Computed values

PBEsol ΔSCF on r²SCAN+rVV10 geometries predicts that a surface Ga atom (bonded to 3 N, and to O of the adsorbate; 1.6 Å below the adsorbate-free surface's top heavy atom) beside reacted MoO2Cl2 (turned into Cl2FMoO2 (with F from the slab, on F and Ga)) on GaN(10-10), with one F on each top Ga and one H on each top N (at a coverage of 1.01/nm²) (remark: its lab check passed, but had no case like this; other products may be lower) has a binding energy offset of the gallium 2p3/2 photoemission peak from the substrate's own peak of 0.17 eV.
PBEsol ΔSCF on r²SCAN+rVV10 geometries gives a surface Ga atom (bonded to 3 As, and to O of the adsorbate; 0.6 Å below the adsorbate-free surface's top heavy atom) beside intact adsorbed H2O2 on bare In₀.₅Ga₀.₅As (110) substrate (at a coverage of 0.69/nm²) (remark: its lab check passed, but had no case like this; the alloy is an ordered stand-in; at best metastable, as a reacted form is lower) a binding energy offset of the gallium 2p3/2 photoemission peak from the substrate's own peak of 0.13 eV.